Calculated properties

| formula | symmetry | system | method | Schottky barrier for electrons against GaN(10−10) by r2SCAN+rVV10 with HSE06's edges [eV] | Schottky barrier for holes against GaN(10−10) by r2SCAN+rVV10 with HSE06's edges [eV] |
|---|---|---|---|---|---|
| Hf3N2 | Immm | partner: GaN(10-10), face: (0 0 1) | r²SCAN+rVV10 with HSE06's edges | 1.41 | 1.84 |